{"compound": "aqueous-phase H₂O₂ oxidation of the Si-Si bond in a SiH₂(OH)-Si(GeH₃)₃ cluster representing SiGe", "system": "explicit solvation by 3 extra H2O, etchant conc. 1 M, nonconcerted oxidation, alternate mechanism to the lowest found", "method": "r2SCAN-D4/SMD//B3LYP-D4", "remark": "this method missed its lab check", "ΔG‡ at 25 °C (maximum rise in G from the reactants or any prior minimum) [kJ mol⁻¹]": 60.2}
{"compound": "Ge-Si bond breaking by H2O in the water-solvated Ge(GeH₃)₂(OH)-SiH₃ cluster model of SiGe", "system": "direct reaction in pure water with 3 more waters included explicitly, no intermediate adduct", "method": "ωB97M-V/SMD//B3LYP-D4", "remark": "this method missed its lab check; ωB97M-V's barriers for Ge and SiGe are far above those from measured etch rates", "ΔG‡ at 25 °C (maximum rise in G from the reactants or any prior minimum) [kJ mol⁻¹]": 167.1, "log10 of the reaction rate per bond in 1/s from the Eyring equation for pure water at 25 °C": -16.5}
{"compound": "the aqueous cleavage of the Si-Ge bond of SiH(GeH3)(SiH3)-GeH3 (a cluster model of SiGe) by HF2⁻", "system": "3 further explicit waters, etchant at 1 mol/L, associative path", "method": "ωB97M-V/SMD//B3LYP-D4", "remark": "this method missed its lab check; ωB97M-V's barriers for Ge and SiGe are far above those from measured etch rates", "ΔG‡ at 25 °C (maximum rise in G from the reactants or any prior minimum) [kJ mol⁻¹]": 95.0, "log10 of the pseudo-first-order Eyring rate constant per bond in s⁻¹ at 25 °C and 1 mol/L etchant": -3.8, "log_10 of the second-order transition-state theory rate constant per bond in M⁻¹ s⁻¹ (25 °C, dilute limit)": -3.8}
{"compound": "the aqueous cleavage of the Si-O bond of Si(OSiH3)2(OCH3)-OSiH3 (a cluster model of SiO2) by HF", "system": "3 further explicit waters, etchant at 1 mol/L, associative path", "method": "LC-ωPBE-D3(BJ)/SMD//B3LYP-D4", "remark": "this method missed its lab check", "ΔG‡ at 25 °C (maximum rise in G from the reactants or any prior minimum) [kJ mol⁻¹]": 69.9, "log10 of the pseudo-first-order Eyring rate constant per bond in s⁻¹ at 25 °C and 1 mol/L etchant": 0.5}
{"compound": "aqueous oxidation of the Ge-Ge bond of GeH2(GeH3)-GeH3 (a cluster model of germanium) by H2O2 with H3O⁺", "system": "one-step oxidation by 1 molar preassociated etchant with 3 added explicit waters", "method": "LC-ωPBE-D3(BJ)/SMD//B3LYP-D4", "remark": "this method missed its lab check; ωB97M-V's barriers for Ge and SiGe are far above those from measured etch rates", "ΔG‡ at 25 °C (maximum rise in G from the reactants or any prior minimum) [kJ mol⁻¹]": 173.7, "log10 of the per-bond transition state theory rate in s⁻¹ at 25 °C with 1 M preformed etchant complex": -17.6}
{"compound": "the aqueous cleavage of the B-F bond of [BF3-F]⁻ by OH⁻", "system": "3 further explicit waters, etchant at 1 mol/L, direct path with no adduct", "method": "ωB97M-V/SMD//B3LYP-D4", "remark": "this method missed its lab check; continuum solvation is poor at so high a charge", "ΔG‡ at 25 °C (maximum rise in G from the reactants or any prior minimum) [kJ mol⁻¹]": 189.2, "log10 of the pseudo-first-order Eyring rate constant per bond in s⁻¹ at 25 °C and 1 mol/L etchant": -20.4, "log_10 of the second-order transition-state theory rate constant per bond in M⁻¹ s⁻¹ (25 °C, dilute limit)": -20.4}
{"compound": "Si–O bond cleavage in Si(OSiH₃)F₂-OSiH₃ (a cluster model of SiO₂) by HF₂⁻ in aqueous solution", "system": "3 additional explicit water molecules, 1 M etchant, associative pathway, not the lowest path found", "method": "LC-ωPBE-D3(BJ)/SMD//B3LYP-D4", "remark": "this method missed its lab check", "ΔG‡ at 25 °C (maximum rise in G from the reactants or any prior minimum) [kJ mol⁻¹]": 35.5}
{"compound": "the aqueous cleavage of the Y-O bond of Y(OH)2(H2O)-OY(OH)2(H2O) (a cluster model of Y2O3) by HF", "system": "3 further explicit waters, etchant at 1 mol/L, a path on which the metal first binds the new group", "method": "r2SCAN-D4/SMD//B3LYP-D4", "remark": "this method missed its lab check; the metal has fewer neighbors than in many solids, so may react far more easily than its film; the metal may hold too few waters; ωB97M-V's barriers on metals are below measured ones; forms with a further bridge, which can be much lower, were left out", "ΔG‡ at 25 °C (maximum rise in G from the reactants or any prior minimum) [kJ mol⁻¹]": 30.5, "log10 of the pseudo-first-order Eyring rate constant per bond in s⁻¹ at 25 °C and 1 mol/L etchant": 7.4}